Calculated properties

We ran rev-vdW-DF2 on hafnium diphosphide (Pnma) and found that its minimum Hf-P distance is 2.671 Å and its minimum P-P distance is 2.368 Å.